DFT results

the dissociation step MoO2(NH3)Cl(ad) → MoO2Cl(ad) + NH3(ad) on β-Mo2N(001) with mixed Mo/N termination was studied in RPBE//rev-vdW-DF2 (remark: this method puts whole depositions too far uphill; the program warned about an electronic state), where its reaction energy (each species adsorbed separately) equals -0.02 eV.
The reaction O-H* + HfCp(NMe2)3 → O-Hf(C5H5)(NMe2)2* + HNMe2 (HfCp(NMe2)3 = (cyclopentadienyl)tris(dimethylamido)hafnium) at a full inhibitor layer of trimethoxy(phenyl)silane (bound by SiPh(OMe)3 + H* → SiC8H11O2* + CH4O; 2.1 per nm²) on amorphous SiO2 film surface with an areal OH density of 4.1/nm² (lateral cell area: 1.45 nm²) was studied in r²SCAN+rVV10 (remark: not checked against measurements; one patch of a glass that a learned potential made; the slab has a lower form), where its reaction energy (from the separated reactants to the adsorbed products) equals -0.04 eV and its reaction energy (from the separated reactants to the separated products) equals -0.22 eV.
Within optB88-vdW//rev-vdW-DF2, the reaction Al(CH3CH(CH2)CH3)3F* → Al(CH3CH(CH2)CH3)3* + F* on Al-terminated γ-TiAl(110) (remark: this method puts whole depositions too far uphill) is found to have a reaction energy (each species adsorbed separately) of 0.79 eV.
Within r²SCAN+rVV10//rev-vdW-DF2, the splitting of adsorbed Ta(NH)F3 into adsorbed TaNF3 and one hydrogen adatom on the nitrogen-terminated (10-11) plane of epsilon-phase TaN (remark: this method puts whole depositions too far uphill) is found to have a reaction energy (each species adsorbed separately) of -0.84 eV.
Within rev-vdW-DF2, the surface reaction IrH(PF3)_ads → IrH_ads + PF3_ads over Ir(111) (remark: this method puts whole depositions too far uphill) is found to have a reaction energy (each species adsorbed separately) of 0.03 eV.
the reaction CH3N* → CH3* + N* on Si-terminated MnP-type RhSi(011) (axes b < a < c) was studied in optB88-vdW//rev-vdW-DF2 (remark: not checked against measurements), where its reaction energy (each species adsorbed separately) equals -0.07 eV.
the surface reaction CCCHCHCC_ads → CHCHCC_ads + C2_ads over Mo(321) was studied in RPBE//rev-vdW-DF2 (remark: not checked against measurements), where its reaction energy (each species adsorbed separately) equals -0.28 eV.
the C2H5 + O → CH3CH + OH reaction with all species adsorbed on Ni(111) was studied in r²SCAN+rVV10//rev-vdW-DF2 (remark: not checked against measurements), where its reaction energy (each species adsorbed separately) equals -0.12 eV.
CH3C(C)CH3(a) → CH3C(C)CH2(a) + H(a) on CoAl(110)-Al/Co was studied in optB88-vdW//rev-vdW-DF2 (remark: not checked against measurements), where its reaction energy (each species adsorbed separately) equals 0.03 eV.
the dissociation of adsorbed CH2CH2OH into adsorbed CH2CHOH and H on Ru(0001) was studied in r²SCAN+rVV10//rev-vdW-DF2 (remark: not checked against measurements), where its reaction energy (each species adsorbed separately) equals -0.45 eV.
Within RPBE//rev-vdW-DF2, the reaction CH3CHCH* → CH3CCH* + H* on Si-terminated IrSi(011) (axes b < a < c) (remark: not checked against measurements) is found to have a reaction energy (each species adsorbed separately) of 0.23 eV.
Within optB88-vdW//r²SCAN+rVV10, the reaction [C6H4N3]* + MoO2Cl2 → Cl* + [C6H4N3]MoO2Cl at a full inhibitor layer of benzotriazole (bound by benzotriazole + OH* → C6H4N3* + H2O; 3.6 per nm²), less one molecule per cell, on amorphous Al2O3 film surface with an areal OH density of 7.2/nm² (lateral cell area: 1.11 nm²) (remark: not checked against measurements; one patch of a glass that a learned potential made; the slab has a lower form) is found to have a reaction energy (from the separated reactants to the adsorbed products) of -0.21 eV and a reaction energy (from the separated reactants to the separated products) of 0.96 eV.